Calculations on gaseous PbF2⁺ (doublet, cation of: lead difluoride) with ωB97X-D3(BJ) yield a Pb–F distance (center to ligand) of 2.000 Å and an angle subtended at Pb by two F atoms of 130 °.

Calculations on gaseous PbF4 (name: lead tetrafluoride) with ωB97X-D3(BJ) yield a Pb–F distance (center to ligand) of 1.972 Å, a smallest F–Pb–F bond angle of 109 ° and a ∠(F–Pb–F)_max of 110 °.

With ωB97X-D3(BJ), we obtain for gaseous PbF (name: lead monofluoride) a Pb–F interatomic distance of 2.056 Å.